Computed values

the third intermediate in the aqueous cleavage of the Si-O bond of Si(OSiH3)2F-OSiH3 (a cluster model of SiO2) by HF with H3O⁺, 3 further explicit waters, etchant at 1 mol/L, its parts already together, associative path; at this point: adduct | B3LYP-D4/C-PCM | Si-O distance (bond to the leaving group): 1.925 Å
amorphous Ta2O5 surface at a coverage of 4.7 OH per nm², C atom (in C8H19N2Ta; bonded to 2 H, N and C; C-N 1.46 Å, C-C 1.52 Å) of the adsorbed product of the step O-H* + O-Ta(NtBu)(NEt2)2* → (O)2Ta(NtBu)(NEt2)* + HNEt2 (earlier: Ta(NtBu)(NEt2)3 binds at O-H and loses NEt2 as HNEt2), surface coverage 0.79 nm⁻² | r²SCAN ΔSCF on r²SCAN+rVV10 geometries (remark: its lab check passed, but had no case like this; one small patch, and a learned potential made the glass; the surface is metastable, as it has a lower form; the product may have lower forms) | core-level C 1s binding energy (from the vacuum level of the adsorbate-free surface, calibrated to one measured line): 290.01 eV
a-HfO2/a-Al2O3 stack, O atom (bonded to 2 Hf at 1.93 to 1.96 Å with an angle of 151°; 4.8 Å from the defect's centre; 4.7 Å into the amorphous HfO2 from the interface) at an O vacancy (charge 0; 0.5 Å into the amorphous HfO2 from the interface) in a stack | HSE06 (remark: one small model of the interface) | intrinsic-atomic-orbital (IAO) charge of O (ground state): -0.73 e
V_O + F near the interface of m-HfO2(001) on amorphous SiO2, at a depth of 0.5 Å in monoclinic HfO2 from interface 2 | r2SCAN (remark: one site in one model; a metastable level in HSE06; includes a wider rearrangement of the stack; the same calculation in HSE06 missed its lab check) | transition level above valence band of monoclinic HfO2 (0/-1): 3.05 eV